DFT results

We ran PET-MAD-S 1.6 (machine-learned potential) on Ba3CaMg [Cmcm] and found that its shear modulus (Hill average) is 5.58 GPa, its Young's modulus (Hill average) is 14.21 GPa, its Poisson's ratio (Hill average) is 0.274, its longitudinal speed of sound in a polycrystal is 2.384 km/s, its transverse speed of sound in a polycrystal is 1.330 km/s and its elastic Debye temperature is 119.5 K.

When AlAuS2 [Ibam] is calculated with HSE06+D3, the bulk modulus is 25 GPa.

We ran HSE06 hybrid DFT on the v_Se⁰ defect (next to 1 Cr and 2 Nb) in a sheet of Cr2NbSe6 (supercell size: 27 atoms) (remark: doubtful: this k-mesh is coarse for a metal) and found that its work function is 5.66 eV.

When a neutral Co-on-Hf antisite (8-fold site) in Hf3RhCo2 [P4/mmm] (24-atom cell) is calculated with r2SCAN meta-GGA, the density of states within about 0.4 eV of the Fermi level is 0.512 states/eV per atom, the spin polarisation near the Fermi level is 42.77 %, the net spin moment of the cell is 11.76 μB and the largest spin moment on one atom is 2.216 μB.

When Ru2Lu3Ge3 [Cmcm] is calculated with HSE06 hybrid DFT, the density of states within about 0.4 eV of the Fermi level is 0.293 states/eV per atom.

When the (11-20) surface of MgZn4S3Te2 [R3m] (4.0 Å film) is calculated with HSE06 hybrid DFT, the ionization energy is 6.57 eV.

When the (100) surface plane of Al8Cu [I4/mmm] (8.4 Å thick film) is calculated with HSE06 hybrid DFT (remark: doubtful: it includes the strain energy of another functional's geometry), the surface energy is 1.05 J/m².

We ran AM05 on a (110) film of ZrNi2Ga (about 8 Å thick, with In for the outermost Ga) and found that its work function is 3.54 eV.

When the Zn_Al defect (8-fold site) in Al3Co2Nb [P4/mmm] (1 of 12 replaced) is calculated with TM (remark: doubtful: it includes the strain energy of another functional's geometry), the substitution energy is 0.99 eV.

We ran DFT (PBEsol) on the Sb_Se defect (4-fold site) in Np2Se5 [P42/nmc] (5% Sb doping) and found that its lattice constant a is 5.417 Å, its lattice constant c is 10.35 Å, its mean distance from the doped site to its 4 nearest neighbours is 2.992 Å and its change in volume per atom is 1.127 %.

When Pt3Rh [Pm-3m] is calculated with WC (remark: doubtful: it includes the strain energy of another functional's geometry), the formation energy is -0.01 eV per atom.

When Ru3ZrHf2Ge2Si [Amm2] is calculated with HSE06 hybrid DFT, the calculated band gap is 0.00 eV.

We ran HSEsol on the (10-10) surface plane of Ni3PdSc4 [R-3m] (6.5 Å thick film) and found that its calculated band gap is 0.00 eV.

We ran HISS on CrEuO4 [I41/amd] and found that its magnetic moment is 1.17 μB per atom.

When the (010) surface plane of InZn3Ca2 [Cm] (4.5 Å thick film) is calculated with HSE06 hybrid DFT, the calculated band gap is 0.00 eV.

When the (100) surface plane of IrHf2 [I4/mmm] (8.1 Å thick film) is calculated with r2SCAN meta-GGA, the density of states within about 0.2 eV of the Fermi level is 0.877 states/eV per atom.